Computed values

TiTa2C [P4/nmm]
functional: GGA-PBEsol
density: 12.34 g/cm³
states at Fermi level: 0.74 per eV per atom

a-Si0.9Al0.1O1.95 on GaN
functional: r2SCAN with hybrid band edges
remark: a learned potential made the glass; this method failed a lab check: barrier for electrons
electron barrier: 4.37 eV

1L-arsenene/Sn(100) interface
functional: r2SCAN+rVV10 with HSE06 band edges
remark: this method failed a lab check: a barrier's change between two contacts, against spectra
electron barrier: 0.694 eV
hole barrier: 1.41 eV

cubic LiBr(100)/cubic CuCl(110) junction, lattice match 2
functional: r2SCAN+rVV10 with HSE06 band edges
valence offset (film less substrate): -1.45 eV
conduction offset (film less substrate): 2.32 eV

fluorite CaF2(111) grown on cubic GaAs(111)B, lattice match 2
functional: r2SCAN+rVV10
work of separation: 0.545 J/m²
shortest distance across: 1.88 Å
interface dipole: -0.562 eV

hexagonal TaB2(10-11)/monoclinic Ga2O3(100) contact
functional: r2SCAN+rVV10 with HSE06 band edges
remark: this method failed a lab check: a barrier's change between two metals on one substrate
electron barrier: 0.464 eV
hole barrier: 3.70 eV

cubic SrF2(110) grown on cubic CsCl(110)
functional: r2SCAN+rVV10
work of separation: 0.740 J/m²
shortest distance across: 2.91 Å
interface dipole: -0.307 eV

rhombohedral LaAlO3(11-20)/orthorhombic ScAlO3(001) junction
functional: r2SCAN+rVV10 with HSE06 band edges
valence offset (film less substrate): -0.287 eV
conduction offset (film less substrate): -1.58 eV

hexagonal GaN(10-10) grown on zircon-type TaBO4(100), lattice match 2
functional: r2SCAN+rVV10
work of separation: 0.965 J/m²
shortest distance across: 1.92 Å
interface dipole: -0.362 eV

cubic CsCl(110) grown on cubic Ca3SnO(110)
functional: r2SCAN+rVV10
work of separation: 0.379 J/m²
shortest distance across: 2.79 Å
interface dipole: -1.20 eV

Y6C2N [C2/m]
functional: r2SCAN+rVV10
largest atomic moment: 0.04 μB
magnetisation: 0.06 T
size of the spin polarisation at Fermi level: 5 %

fcc Pt(110) grown on cubic Si(110), lattice match 4
functional: r2SCAN+rVV10
remark: this method failed a lab check: work of separation
work of separation: 4.42 J/m²